We ran r2SCAN meta-GGA on BaHfNa2SSe3 (#8) and found that its lowest q = 0 optical phonon frequency ν_opt (minus sign if imaginary) is 53.95 1/cm, its mean high-frequency relative permittivity is 4.755 and its directionally averaged long-wavelength refractive index is 2.181.
When AuBa2CoN (#123) (1.5 GPa) is calculated with GGA-PBEsol, the lowest q = 0 optical phonon frequency ν_opt (minus sign if imaginary) is 29.75 1/cm.
When AgCuIn2Se4 (#121) is calculated with r2SCAN meta-GGA, the lowest q = 0 optical phonon frequency ν_opt (minus sign if imaginary) is 39.71 1/cm, the lattice thermal conductivity (κxx + κyy + κzz)/3 at room temperature is 2.333 W/m·K, the lattice thermal conductivity perpendicular to the c axis at room temperature is 2.459 W/m·K and the isotropic average of the lattice thermal conductivity tensor at room temperature in the absence of isotopic disorder is 2.344 W/m·K.
When Ag2TeI4 (I4/m) (+1.6% biaxial strain in the (100) plane, other dimensions held) is calculated with GFN1-xTB (tight binding), the lowest q = 0 optical phonon frequency ν_opt (minus sign if imaginary) is 36.91 1/cm.
We ran r2SCAN+D3(BJ) on AlSSi (#166) and found that its lowest q = 0 optical phonon frequency ν_opt (minus sign if imaginary) is 78.13 1/cm, its lattice thermal conductivity (κxx + κyy + κzz)/3 at room temperature is 30.46 W/m·K, its lattice thermal conductivity perpendicular to the c axis at room temperature is 43.89 W/m·K, its c-axis component of the lattice thermal conductivity tensor at room temperature is 3.597 W/m·K and its isotropic average of the lattice thermal conductivity tensor at room temperature in the absence of isotopic disorder is 31.15 W/m·K.
When InO2P (#166) is calculated with HSE06 hybrid DFT, the lowest q = 0 optical phonon frequency ν_opt (minus sign if imaginary) is -354.3 1/cm.
When Cu7Si (#225) (+0.5% [110] uniaxial strain) is calculated with GGA-PBEsol, the lowest q = 0 optical phonon frequency ν_opt (minus sign if imaginary) is 86.06 1/cm.
When CuGaMn (#194) (+2.4% (11-20) biaxial strain) is calculated with r2SCAN meta-GGA, the lowest q = 0 optical phonon frequency ν_opt (minus sign if imaginary) is 74.18 1/cm.
We ran HISS on ZrZn5 (Cmmm) and found that its lowest q = 0 optical phonon frequency ν_opt (minus sign if imaginary) is 89.61 1/cm.
When ordered CdS0.6Se0.4 (#119) is calculated with HSE06 hybrid DFT, the lowest q = 0 optical phonon frequency ν_opt (minus sign if imaginary) is 38.84 1/cm.
When WTaC2 (Pmm2) is calculated with HSE06 hybrid DFT, the lowest q = 0 optical phonon frequency ν_opt (minus sign if imaginary) is 146.5 1/cm.
We ran r2SCAN meta-GGA on Mg6HgSe3Te4 (R3m) and found that its lowest q = 0 optical phonon frequency ν_opt (minus sign if imaginary) is 16.78 1/cm.
We ran rVV10 on FHg (#139) and found that its lowest q = 0 optical phonon frequency ν_opt (minus sign if imaginary) is 43.02 1/cm.
We ran HSE06 hybrid DFT on AsB2NbTa2 (#38) (constrained to the Ta2NbAsP2 lattice) and found that its lowest q = 0 optical phonon frequency ν_opt (minus sign if imaginary) is -148.7 1/cm.
We ran MACE-MPA-0 (machine-learned potential) on AgNi2Ta (#123) (constrained to the VNi2Ag lattice) and found that its lowest q = 0 optical phonon frequency ν_opt (minus sign if imaginary) is 91.53 1/cm.
When ordered W0.5Mo0.5Si1.75Ge0.25 (#107) is calculated with GGA-PBEsol, the lowest q = 0 optical phonon frequency ν_opt (minus sign if imaginary) is 152.0 1/cm.
We ran r2SCAN meta-GGA on ordered NbAs0.25P0.75 (#25) (-1.5% (001) biaxial strain) and found that its lowest q = 0 optical phonon frequency ν_opt (minus sign if imaginary) is 85.89 1/cm.
When CaMgSb (#139) is calculated with r2SCAN meta-GGA, the lowest q = 0 optical phonon frequency ν_opt (minus sign if imaginary) is 75.06 1/cm.
When MgCd2Zn2S5 (Imm2) (-1% biaxial strain in the (001) plane) is calculated with r2SCAN meta-GGA, the lowest q = 0 optical phonon frequency ν_opt (minus sign if imaginary) is 41.75 1/cm.
When GaMgNi2 (#194) is calculated with PET-OMat-S (machine-learned potential), the lowest q = 0 optical phonon frequency ν_opt (minus sign if imaginary) is 86.67 1/cm.
We ran HSE06+D3(BJ) on PtTe (R-3m) (+1.6% biaxial strain in the (0001) plane, other dimensions held) and found that its lowest q = 0 optical phonon frequency ν_opt (minus sign if imaginary) is 93.02 1/cm.
We ran r2SCAN meta-GGA on Ga6InP4Sb3 (#8) (constrained to the InGa6As4Sb3 lattice) and found that its lowest q = 0 optical phonon frequency ν_opt (minus sign if imaginary) is 43.85 1/cm.
We ran SevenNet-0 (machine-learned potential) on AlO3Sc (#31) and found that its lowest q = 0 optical phonon frequency ν_opt (minus sign if imaginary) is -43.74 1/cm.
We ran GFN1-xTB (tight binding) on CGe4Sn3 (#156) (1.5 GPa) and found that its lowest q = 0 optical phonon frequency ν_opt (minus sign if imaginary) is -33.47 1/cm.